DFT results

K₂CaSn₂S₄ in No. 12 was studied in HSE06, where its calculated direct gap E_g^dir equals 1.66 eV, its bandgap calculated with spin–orbit coupling (SOC) equals 1.58 eV and its calculated minimum direct band gap with spin-orbit coupling equals 1.64 eV.